Q: What does DFT-PBEsol give for MoSi3C4 (Pmm2)?
A: The formation enthalpy is 0.13 eV atom⁻¹.

Task: estimate the DFT-PBEsol result for the (100) orthorhombic LuFeO3 surface (film thickness 8.3 Å) (remark: doubtful: the result may have an error that comes from the set-up or the analysis).
Answer: largest on-site spin moment 2.884 Bohr magnetons

Task: estimate the LAK result for a neutral Fe-on-P antisite defect in YFe2GeP (I4mm) (25-atom supercell, referenced to the pure elements) (remark: doubtful: it includes the strain energy of another functional's geometry).
Answer: formation energy 0.83 eV

Q: What does optB88-vdW give for a (110) film of ScAuAg (thickness of about 7 Å, with substitution of the outermost Ag by Cd)?
A: The density of states N(E) averaged over approximately EF ± 0.2 eV is 0.581 states/eV per atom.